## (152)-oriented Ti₃Nb₂Fe₃Ru₂Sb₅ surface [Imm2]
PBEsol results
E_surf: 1.80 J m-2

## (112̄3)-oriented Cs₃TlI₄ surface [R3̄m]
r2SCAN+rVV10 results
E_surf: 0.21 J m-2

## Cs6Ti7Te14 [R-3], (0001) surface
r2SCAN results
E_surf: 0.28 J m-2

## (210)-oriented pyrite-type cobalt ditelluride surface
r2SCAN+rVV10 results
E_surf: 0.75 J m-2

## (110)-oriented GdRuO₄ surface [Pca2₁]
r2SCAN results
E_surf: 0.86 J m-2

## (101)-oriented Zn₅Cr₂N₇ surface [Cc]
r2SCAN results
E_surf: 1.31 J m-2

## (100)-oriented Mn₂Pd₂B surface [P4/mmm]
r2SCAN results
E_surf: 1.39 J m-2

## (130)-oriented Sr₂MgP₂ surface [Cmc2₁]
r2SCAN+rVV10 results
E_surf: 0.85 J m-2

## FeTe₂ (iron ditelluride) [Pa3̄], (111) slab
r2SCAN+rVV10 results
E_surf: 0.65 J m-2

## Cr₂P (dichromium phosphide) [Pnnm], (100) slab
r2SCAN results
E_surf: 1.46 J m-2

## (103)-oriented Mn₂Be surface [I4/mcm]
r2SCAN results
E_surf: 2.34 J m-2

## (101̄1)-oriented delta-molybdenum mononitride surface [P6₃mc]
r2SCAN results
E_surf: 2.33 J m-2